Calculated properties

We ran DFT (PBEsol) on the (11-20) surface of YScAl2N4 (R3m) (7.8 Å film) and found that its surface energy σ is 2.26 J m-2.

When the (100) surface of Mg3Ge2 (P43212) (10.6 Å film) is calculated with DFT-LDA (remark: doubtful: it includes the strain energy of another functional's geometry), the surface energy σ is 0.74 J m-2.

When the (100) facet of Hg3ZnSe4 (I-42m) (6.0 Å slab) is calculated with GAM (remark: doubtful: it includes the strain energy of another functional's geometry), the surface energy σ is 0.36 J m-2.

We ran MACE-MPA-0 (machine-learned potential) on the (10-10) facet of Co (P6/mmm) (11.2 Å slab) and found that its surface energy σ is 2.15 J m-2. Experiment gives Co (Fm-3m) a mean surface energy of 2.282 J/m² (high temperature, near melting point).

When the (010) facet of double perovskite La2CoPtO6 (11.6 Å slab) is calculated with DFT (PBEsol), the surface energy σ is 1.05 J m-2.

When the (110) facet of Li2CdSb (Fm-3m) (4.7 Å slab) is calculated with DFT-LDA, the surface energy σ is 0.67 J m-2.

When the (100) facet of In4PAs2Sb (I-42m) (12.3 Å slab) is calculated with MS-B86bl (remark: doubtful: it includes the strain energy of another functional's geometry), the surface energy σ is 0.76 J m-2.

We ran DFT-LDA on the (010) facet of Ti2NiAs (P21/m) (3.6 Å slab) (remark: doubtful: it includes the strain energy of another functional's geometry) and found that its surface energy σ is 2.28 J m-2.

We ran DFT (PBEsol) on the (010) facet of Ag2CdSiS3Te (Cm) (11.8 Å slab) and found that its surface energy σ is 0.35 J m-2.

When the (100) facet of TiSiO4 (P-421m) (6.6 Å slab) is calculated with DFT (PBEsol), the surface energy σ is 0.88 J m-2.

When the (100) facet of BaIrGe (P4/nmm) (10.5 Å slab) is calculated with HSE06 hybrid DFT (remark: doubtful: it includes the strain energy of another functional's geometry), the surface energy σ is 0.79 J m-2.

When the (001) surface of Ti5NbAl6 (Immm) (11.9 Å film) is calculated with HSE06 hybrid DFT (remark: doubtful: it includes the strain energy of another functional's geometry), the surface energy σ is 1.81 J m-2.

We ran MACE-MPA-0 (machine-learned potential) on the (100) facet of YNiZnSi2 (I-4m2) (7.8 Å slab) and found that its surface energy σ is 1.46 J m-2.

We ran MS-PBEl on the (001) facet of Ba3Ag4Sn2 (C2/m) (9.3 Å slab) (remark: doubtful: it includes the strain energy of another functional's geometry) and found that its surface energy σ is 0.42 J m-2.

We ran r2SCAN meta-GGA on the (110) facet of MnCoGa (I4mm) (10.4 Å slab) and found that its surface energy σ is 1.56 J m-2.

We ran HSE06 hybrid DFT on the (110) surface of Sc2AsSb (P4/mmm) (8.4 Å film) (remark: doubtful: it includes the strain energy of another functional's geometry) and found that its surface energy σ is 0.59 J m-2.